Calculated properties

| crystal | symmetry | case | functional | remark | surface energy σ [J/m²] |
|---|---|---|---|---|---|
| CaPdBi (1 0 0) | Pnma | 7.4 Å film | r2SCAN+SOC | doubtful: it includes the strain energy of another functional's geometry | 0.86 |